SCAN gives SrPb₃ (Pm3̄m, #221) (+3% biaxial strain in the (111) plane) a density of electronic states g(E) within roughly 0.2 eV on either side of the Fermi level of 0.338 states/eV per atom, an energy difference ΔE with respect to the unstrained lattice of 12.59 meV per atom and an avg. in-plane stress (+ = tension) of 1.959 GPa. SCAN predicts that Ni₃Cu₂Al₅ (P4/mmm, #123) (+3% uniaxial strain along [110], other dimensions held) (remark: doubtful: the k-mesh, or the interpolation on it, may be too coarse) has a density of electronic states g(E) within roughly 0.2 eV on either side of the Fermi level of 0.266 states/eV per atom. rSCAN predicts that Hf₆NiSb₂ (P6̄2m, #189) (+1% biaxial strain in the (0001) plane, other dimensions held) has a density of electronic states g(E) within roughly 0.2 eV on either side of the Fermi level of 0.511 states/eV per atom. TPSS predicts that Ta2SiGe (Pmmm) has a density of electronic states g(E) within roughly 0.2 eV on either side of the Fermi level of 0.424 states/eV per atom and a ⟨v_F⟩ of 7.617 10⁵ m/s.